| Formula | Symmetry | System | Functional | Result | experimental value |
|---|---|---|---|---|---|
| Mo2SeS3 | - | sheet, +2.4% uniaxial strain along a shortest lattice vector | PBE | theoretical minimum direct band gap 1.500 eV | - |
| NaCl-type BaS | - | - | r²SCAN | K_0 45 GPa | bulk modulus 55.6 GPa |
| PdPtGeSi | P2_1/m | - | CHGNet 0.3.0 (machine-learned potential) | atomic volume 16 Å³/atom | - |
| Zr5CP4 | R-3m | at p = 6 GPa | PBEsol | unit-cell parameter a 3.550 Å; lattice constant c 44.71 Å; density 6.045 g cm⁻³; average nearest-neighbor distance ⟨d_NN⟩ 2.509 Å; avg. NN distance at the P site (6 neighbors) 2.575 Å | - |